Calculated properties

With DFT-PBEsol, we obtain for stannite Ag₂ZnSiSe₄ (biaxially strained by -1% in the (001) plane) an E(ε) − E(0) of 0.941 meV per atom and a mean in-plane stress (negative in compression) of -0.579 GPa.